Computed values

- wet-etch step in which aqueous H₂O₂ breaks the Ge-O bond of the SiGe cluster model GeH₂(SiH₃)-OH while keeping its own O-O bond, extra explicit waters: 3, etchant: 1 M, mechanism: associative: PBE0-D3(BJ)/SMD//B3LYP-D4 (remark: this method missed its lab check) Gibbs free energy of the reactant complex relative to the separated reactants at 25 °C 16.0 kJ mol⁻¹, free energy of TS1 with respect to the isolated reactants at 25 °C (Ge–O formation with 2 H transfers) 82.8 kJ mol⁻¹, ΔG(INT) vs. separated reactants (adduct, 25 °C) 82.8 kJ mol⁻¹, Gibbs free energy of TS2 (Ge–O bond cleavage with 2 H transfers) relative to the separated reactants at 25 °C 85.0 kJ mol⁻¹, Gibbs free energy of the product complex relative to the separated reactants at 25 °C 17.3 kJ mol⁻¹